the reaction AlH2F* → AlHF* + H* on Al-terminated D023-ZrAl3(110) by optB88-vdW//rev-vdW-DF2 (remark: the same calculation in rev-vdW-DF2 missed its lab check) → reaction barrier measured from the adsorbed reactant 0.28 eV, transition-state energy relative to the gas-phase reactant -1.72 eV
HCHO* → CH$_{2}$* + O* on Ir(111) precovered with 2.9 CH$_{2}$CHCH$_{2}$/nm², surface cell area 1.03 nm² by harmonic transition-state theory on r2SCAN+rVV10//rev-vdW-DF2 (remark: the same calculation in rev-vdW-DF2 missed its lab check on clean surfaces' barriers; any barrier to entering the layer is left out) → log₁₀ of the reaction probability per gas-surface collision at 300 °C, without blocking by the layer -2.5
ordered GeSe$_{0.25}$S$_{0.75}$ [No. 2], interstitial Pt (Pt$_{i}$), atomically ordered alloy by HSE06 hybrid DFT → r$_{min}$(Pt–Ge), charge state q = +2 2.34 Å, r$_{min}$(Pt–S), charge state q = 0 2.28 Å
gallium dangling bond back-bonded to three As atoms with an H atom added, near the interface of Al$_{2}$O$_{3}$ on In$_{0.5}$Ga$_{0.5}$As(110), In$_{0.5}$Ga$_{0.5}$As side, 1.1 Å from interface 1, i.e. the upper (110) face of In$_{0.5}$Ga$_{0.5}$As meeting Al$_{2}$O$_{3}$ by HSE06 hybrid DFT (remark: one site in one model; a lower structure may be missing; not checked against measurements) → H binding energy (positive if bound) relative to interstitial H 8.0 Å into In$_{0.5}$Ga$_{0.5}$As, Fermi level at the In$_{0.5}$Ga$_{0.5}$As VBM 0.31 eV, hydrogen binding energy (> 0 if bound) relative to the interstitial 8.0 Å within In$_{0.5}$Ga$_{0.5}$As, E$_{F}$ at mid-gap of In$_{0.5}$Ga$_{0.5}$As 0.83 eV, dissociation energy to interstitial H 8.0 Å inside the In$_{0.5}$Ga$_{0.5}$As, Fermi level at the bottom of the In$_{0.5}$Ga$_{0.5}$As conduction band 1.35 eV
Ru [No. 194], unsupported 0.68-nm-thick nanosheet with (11$\bar{2}$0) faces, made, 5 atomic planes, ordered array of 5 F adatoms per nm² on the upper surface by r2SCAN meta-GGA (remark: this method missed its lab check on elements' work functions; magnetic here, unlike the bulk, perhaps spuriously) → WF (avg. of top and bottom faces) 5.09 eV
Si, S-Zn pair (S$_{Si}$–Zn$_{Si}$), Q = +1, S = 1/2, point group ~Cs by PBEsol on HSE06 geometries (remark: probably depends on the cell's size) → spin population summed over all S atoms 0.01 electrons, spin population summed over all Si atoms 0.92 electrons, spin population summed over all Zn atoms 0.07 electrons
Al(CH$_{3}$)$_{2}$/RuAl(100) (Al-terminated) with 2.5 EtCp/nm² preadsorbed, surface cell area 1.61 nm² by rev-vdW-DF2 (remark: this method missed its lab check on clean surfaces; the layer rearranges into a higher form than its reference, and a lower one may exist; an adsorbed state may be short-lived; the search may have missed a lower arrangement of the layer) → formation energy (reference species: Al(s), CH$_{4}$(g), H$_{2}$(g)) 1.39 eV
O$_{3}$ adsorbate on monoclinic ZrO$_{2}$(001) bearing 7.5 bridging F per nm² from fluorination, molecular adsorption, coverage 0.93 nm⁻² by rev-vdW-DF2//r2SCAN+rVV10 (remark: not checked against measurements) → adsorption energy, defined as E(adsorbate/surface) − E(surface) − E(free adsorbate) -0.57 eV